Cu_i in zincite (ZnO) (charge state +1) was studied in r²SCAN, where its shortest Cu–O interatomic distance equals 1.80 Å, its k_stretch(Cu–O) for the nearest O equals 17.4 eV/Å², its 2nd shortest Cu-O interatomic distance around Cu equals 1.84 Å, its bond-stretching force constant between copper and its 2nd closest oxygen atom equals 13.9 eV/Å², its shortest Cu–Zn interatomic distance equals 2.27 Å and its k_stretch(Cu–Zn) for the nearest Zn equals 7.2 eV/Å².
Within PBEsol on r2SCAN geometries, Mo migration by the vacancy mechanism in Mo (Im-3m) (self-diffusion) is found to have an intrinsic diffusion activation energy (equilibrium vacancies) of 4.21 eV.